Simulation summary

Within r²SCAN, an O atom (bonded to 3 In and 1 Zn; 3.35 Å from the defect) at interstitial H (charge -1; as a hydroxyl; nearest metals Ga at 2.4 Å, In at 2.6 Å, Ga at 2.7 Å, Zn at 2.8 Å and In at 3.3 Å) in amorphous InGaZnO4 (remark: not checked against measurements; a learned potential made the glass; it may ionize in a larger cell; metals trap two of the electrons, and in HSE06 such forms are almost never as stable as charge +1; without the cell's charged background, about 0.2 eV higher per unit of positive charge; with the core hole its sign may differ) is found to have an O 1s XPS binding energy shift (initial-state approximation) referenced to the mean of all O sites in the defect-free film of 0.06 eV and a change in the atom's initial-state O 1s binding energy on introducing the defect of -0.21 eV.